First-principles data

Crystal & Space group & Method & Result \\
\hline
Ba2PbZrO6 & R-3 & DFT-r2SCAN & crystal density 7.29 g cm⁻³; energy above the convex hull of competing phases -5 meV atom⁻¹; cohesive energy (E_coh) 5.73 eV atom⁻¹ \\
tetragonal TlAuCl₄ & P4/mcc & r²SCAN+rVV10 & crystal density 5.35 g cm⁻³; energy above the convex hull of competing phases 68 meV atom⁻¹; cohesive energy (E_coh) 2.63 eV atom⁻¹ \\
orthorhombic YPtSi & Pnma & DFT-r2SCAN & crystal density 9.27 g cm⁻³; energy above the convex hull of competing phases 8 meV atom⁻¹; cohesive energy (E_coh) 6.11 eV atom⁻¹; total density of states (TDOS) at E_F 0.41 per eV per atom \\
monoclinic Cs₂SiTe₃ & C2/m & DFT-r2SCAN & crystal density 3.89 g cm⁻³; energy above the convex hull of competing phases 34 meV atom⁻¹; cohesive energy (E_coh) 2.96 eV atom⁻¹ \\